HfPbGe2O8 in C2/m | r2SCAN meta-GGA | wavenumber of the lowest-lying optical phonon at the Brillouin zone centre (negative if imaginary) 71.88 1/cm | mean κ_lat (T = 300 K) 13.37 W/(m·K) | mean phonon thermal conductivity κph at 300 K, excluding phonon-isotope scattering 13.46 W/(m·K)